First-principles data

Crystal  Symmetry  Case  Functional  Remark  Result
Ti4Bi2Sb5As  Amm2  +1.2% biaxial strain in the (010) plane  DFT-PBEsol  -  DOS within ~0.4 eV of EF 0.467 states/eV per atom; E_strained − E_unstrained 3.625 meV/atom; mean in-plane stress (negative in compression) 2.206 GPa
barium gold phosphide Ba2AuP  Fm-3m  -  r²SCAN+D3(BJ)  -  mean atomic volume 29.9 Å^3/atom
rubidium copper hafnium sulfide Rb2Cu2HfS4  C222  -  DFT-PBEsol  without LO-TO splitting  highest optical phonon frequency at Γ 382 1/cm
Na6OTe2  Fm-3m  -  DFT-PBEsol  doubtful  average high-frequency dielectric constant 6.368; direction-averaged n(0) 2.523